{"compound": "trigonal Y₂H₂TeSe", "space_group": "P-3m1, no. 164", "method": "r2SCAN shifted to the HSE06 gap", "calculated absorption onset energy minus bandgap [eV]": 0.06, "energy at which direct absorption first reaches 10 per micrometre [eV]": 2.93, "direct absorption coefficient at 589 nm [per μm]": 0.00, "η_max of an ideal 0.5 μm thick solar cell (direct transitions only) [%]": 12.8}
{"compound": "NiPt3", "space_group": "Pnma", "method": "DFT-r2SCAN", "3d-projected electron count per Ni site in the occupied bands": 8.7, "occupied Ni 3d band center relative to the Fermi level [eV]": -2.24, "5d-projected electron count per Pt site in the occupied bands": 9.0, "occupied Pt 5d band center relative to the Fermi level [eV]": -3.54}
{"compound": "RbCO2N5", "space_group": "Cc", "method": "DFT-r2SCAN", "bulk modulus [GPa]": 15}
{"compound": "TaFeNi2", "space_group": "P4/mmm", "method": "DFT-r2SCAN", "free-carrier plasma frequency [eV]": 3.46, "root mean square (RMS) electron velocity on the Fermi surface [×10⁵ m/s]": 3.53, "λ × ρ0 [×10⁻¹⁶ Ω m²]": 17.1, "minimum plasma frequency [eV]": 3.45, "Drude plasma energy (maximum over directions) [eV]": 3.49, "ρλ along the most favorable axis [×10⁻¹⁶ Ω m²]": 16.9}
{"compound": "FrAuBr3", "space_group": "I4/mmm", "method": "r2SCAN+rVV10", "ΔE(VB1–VB2) [eV]": 0.77}
{"compound": "K2CO3", "space_group": "P21/c", "method": "r2SCAN shifted to the HSE06 gap", "energy at which direct absorption first reaches 1 per micrometre [eV]": 7.24, "calculated absorption onset energy minus bandgap [eV]": 1.48, "energy at which direct absorption first reaches 10 per micrometre [eV]": 8.34, "direct absorption coefficient at 589 nm [per μm]": 0.00, "η_max of an ideal 0.5 μm thick solar cell (direct transitions only) [%]": 0.0}
{"compound": "triclinic Ag₁₄Mn₂Te₉", "space_group": "P-1, no. 2", "method": "r2SCAN+rVV10", "Mn–Te nearest-neighbor distance [Å]": 2.73, "Ag–Te nearest-neighbor distance [Å]": 2.76, "shortest Ag–Ag distance [Å]": 2.87}
{"compound": "tetragonal MgPt₅Si", "space_group": "P4/mmm, no. 123", "method": "DFT-r2SCAN", "modulus of elasticity in shear [GPa]": 84.9, "tensile modulus [GPa]": 225, "Poisson's ratio (μ)": 0.32, "volumetric mass density [g cm⁻³]": 15.9, "hydrostatic bulk modulus [GPa]": 211, "elastic anisotropy index Aᵁ": 0.41}
{"compound": "monoclinic Tl₃NpSn₂Se₆", "space_group": "C2/m, no. 12", "method": "r2SCAN+rVV10", "Np–Se nearest-neighbor distance [Å]": 2.82, "Sn–Se nearest-neighbor distance [Å]": 2.92, "Tl–Se nearest-neighbor distance [Å]": 3.24}
{"compound": "Y5Ga4", "space_group": "C2/m", "method": "DFT-r2SCAN", "bulk modulus [GPa]": 64}
{"compound": "hexagonal ordered Hf₀.₅Ti₀.₅B₂", "space_group": "P6/mmm, no. 191", "method": "DFT-r2SCAN", "absorption cross section per unit volume of a small sphere in water from 400 to 700 nm [μm²/μm³]": 14, "absorption cross section per unit volume of a small sphere in water from 700 to 1350 nm [μm²/μm³]": 4.4}
{"compound": "Rb4V6O12(TeO6)(TeO3)2", "space_group": "R-3c", "method": "DFT-r2SCAN", "zz component of the V electric-field-gradient tensor in its principal axis system [×10²¹ V/m²]": -3.66, "asymmetry parameter of the electric field gradient at V": 0.85, "V quadrupolar coupling constant CQ (absolute value) [MHz]": 4.60, "highest ν_NQR(V) [MHz]": 0.910}
{"compound": "orthorhombic ordered Sn₀.₅Ge₀.₅As", "space_group": "Ima2, no. 46", "method": "DFT-r2SCAN", "modulus of elasticity in shear [GPa]": 32.3, "tensile modulus [GPa]": 83.1, "Poisson's ratio (μ)": 0.29, "volumetric mass density [g cm⁻³]": 6.22, "hydrostatic bulk modulus [GPa]": 61.8, "elastic anisotropy index Aᵁ": 3.2}
{"compound": "Y8NSe3S3", "space_group": "R-3m", "method": "DFT-r2SCAN", "electronic density of states at the Fermi level N(EF) [per eV per atom]": 0.31}
{"compound": "Ba2MgSe3", "space_group": "Pnma", "method": "r2SCAN+rVV10", "density of states effective mass for electrons [m_0]": 0.48, "effective density of states in the conduction band at 300 K [cm⁻³]": 8.3e+18, "gap to the next-higher conduction band [eV]": 0.19, "hole mass [m_0]": 1.2, "valence band DOS mass [m_0]": 1.4, "effective valence band density of states (300 K) [cm⁻³]": 4.2e+19}
{"compound": "monoclinic BaLaCuTe₃", "space_group": "P2₁/m, no. 11", "method": "r2SCAN+rVV10", "La quadrupolar coupling constant CQ (absolute value) [MHz]": 8.56, "highest ν_NQR(La) [MHz]": 1.81, "zz component of the Cu electric-field-gradient tensor in its principal axis system [×10²¹ V/m²]": 1.14, "asymmetry parameter of the electric field gradient at Cu": 0.25, "Cu quadrupolar coupling constant CQ (absolute value) [MHz]": 6.04, "highest ν_NQR(Cu) [MHz]": 3.05}